Computed values

MoTe4I (P-1)
functional: the Wannier-Mott model (on r²SCAN's masses and permittivity)
exciton radius in the hydrogenic Wannier-Mott model: 19.6 angstrom
exciton binding energy in the hydrogenic Wannier model: 0.031 eV

Li4ZnAs2 (R3m)
functional: the Wannier-Mott model (on r²SCAN's masses and permittivity)
exciton radius in the hydrogenic Wannier-Mott model: 64.2 angstrom
exciton binding energy in the hydrogenic Wannier model: 0.012 eV

ordered In0.5Al0.5P (Pna21)
functional: the Wannier-Mott model (on r²SCAN's masses and permittivity)
exciton radius in the hydrogenic Wannier-Mott model: 25.0 angstrom
exciton binding energy in the hydrogenic Wannier model: 0.035 eV

B2 thallium monochloride
functional: the Wannier-Mott model (on r²SCAN's masses and permittivity)
exciton radius in the hydrogenic Wannier-Mott model: 17.8 angstrom
exciton binding energy in the hydrogenic Wannier model: 0.079 eV

zinc nitride fluoride (P41212)
functional: the Wannier-Mott model (on r²SCAN's masses and permittivity)
exciton radius in the hydrogenic Wannier-Mott model: 10.5 angstrom
exciton binding energy in the hydrogenic Wannier model: 0.168 eV

Mg4SbS2Br (I-42m)
functional: the Wannier-Mott model (on r²SCAN's masses and permittivity)
exciton radius in the hydrogenic Wannier-Mott model: 12.1 angstrom
exciton binding energy in the hydrogenic Wannier model: 0.128 eV

Hg2GeTe4 (I-4)
functional: the Wannier-Mott model (on r²SCAN's masses and permittivity)
exciton radius in the hydrogenic Wannier-Mott model: 160.0 angstrom
exciton binding energy in the hydrogenic Wannier model: 0.003 eV

Zn2SeIBr (C222)
functional: the Wannier-Mott model (on r²SCAN's masses and permittivity)
exciton radius in the hydrogenic Wannier-Mott model: 14.6 angstrom
exciton binding energy in the hydrogenic Wannier model: 0.108 eV

ordered CuGaSe1.5S0.5 (C2)
functional: the Wannier-Mott model (on r²SCAN's masses and permittivity)
exciton radius in the hydrogenic Wannier-Mott model: 61.1 angstrom
exciton binding energy in the hydrogenic Wannier model: 0.013 eV

Pb3SI3Br (P21/m)
functional: the Wannier-Mott model (on r²SCAN's masses and permittivity)
exciton radius in the hydrogenic Wannier-Mott model: 11.4 angstrom
exciton binding energy in the hydrogenic Wannier model: 0.091 eV

InCl (Cmcm)
functional: the Wannier-Mott model (on r²SCAN's masses and permittivity)
exciton radius in the hydrogenic Wannier-Mott model: 14.6 angstrom
exciton binding energy in the hydrogenic Wannier model: 0.078 eV

KSnP (R3m)
functional: the Wannier-Mott model (on r²SCAN's masses and permittivity)
exciton radius in the hydrogenic Wannier-Mott model: 37.3 angstrom
exciton binding energy in the hydrogenic Wannier model: 0.025 eV